- diamond cubic Si, complex of a C substitutional and a Pt substitutional, Cs configuration, almost trigonal C3v, q = -1: DFT-r2SCAN average C–Si bond length (3 bonds of the defect C, 64-site supercell, single k-point) 1.939 Å, net spin magnetic moment 1 μ_B